Calculated properties

HSE06 gives a pair made of O on the N site and S on the N site (ON–SN) in gallium nitride (GaN) a metastable (+1/0) charge transition level above the VBM of 2.92 eV and a metastable (+1/0) charge transition level below the CBM of 0.28 eV.